Formula	Symmetry	Theory	Real relative permittivity (n² − k²) at 633 nm	Imaginary part of the dielectric function at 633 nm
Cu1 Ni1 Rh1 Sc1	Pmmm, #47	r2SCAN meta-GGA	9.6	31